DFT results

Crystal; Symmetry; Method; Shear modulus G [GPa]; Young's modulus (Y) [GPa]; experimental value
Mg2VO3; #11; r²SCAN+U; 125; 302; -
anatase TiO2; #141; DFT-r2SCAN; 62; 168; "TiO2 (phase not stated): shear modulus 111 GPa; TiO2 (tetragonal): Young's modulus 280 GPa"
NiIrCu; #129; DFT-r2SCAN; 117; 299; -
Mo2O5; #12; r²SCAN+U; 16; 38; -
SrMn2SiAs; I4mm; DFT-r2SCAN; 43; 101; -
CsV2F6; #74; r²SCAN+U; 28; 72; -
NaCdAs; #189; DFT-r2SCAN; 26; 66; -
KCoPO4·H2O; #7; r²SCAN+U; 26; 67; -
Tb2Er2Fe2NiCuC4; #115; DFT-r2SCAN; 63; 162; -
ScCoRhSn; F-43m; DFT-r2SCAN; 74; 189; -
ZnO; #205; DFT-r2SCAN; 51; 137; "ZnO (hexagonal, P63mc): Young's modulus 122 GPa (293 K, polycrystal average from single-crystal data); ZnO (zincite, P63mc): shear modulus 46.3 GPa (single crystal, 298 K, constant electric field)"
Cs2PbZnO4; #82; DFT-r2SCAN; 18; 49; -
MnRhIr; #123; DFT-r2SCAN; 138; 346; -
ZrP2S6; #84; DFT-r2SCAN; 15; 37; -
ZnCr2O2(PO4)2; #14; r²SCAN+U; 67; 168; -
YCrRu; #74; DFT-r2SCAN; 29; 81; -